Calculated properties

With DD-RSH-CAM, we obtain for interstitial Fe in ZrO2 (Pca21) a distance from the Fe atom to its nearest neighbour, O (charge +5) of 1.81 Å, a distance from the Fe atom to its nearest neighbour, O (charge +4) of 1.82 Å, a distance from the Fe atom to its nearest neighbour, O (charge +3) of 1.92 Å, a distance from the Fe atom to its nearest neighbour, O (charge +2) of 1.97 Å, a distance from the Fe atom to its nearest neighbour, O (charge +1) of 1.96 Å and a distance from the Fe atom to its nearest neighbour, O (charge 0) of 1.94 Å.